r2SCAN run on Ba₂Ta₅Nb₃O₁₂ (Fmmm, no. 69) finished: average bond length from Ta to its 4 closest atoms = 2.094 angstrom